## Si1 Sn1 (space group P-6m2)
HSE06@PBE results
calculated band gap E_g: 0.61 eV